Computed values

With PBEsol, we obtain for ordered Sr0.5Ca0.5Te2 (space group No. 125) (uniaxially strained by -0.8% along [110]) a mean atomic volume of 31.6 A^3/atom.
With r²SCAN, we obtain for Ag2CdGeS2Se2 (space group Fmm2) a mean atomic volume of 24.7 A^3/atom.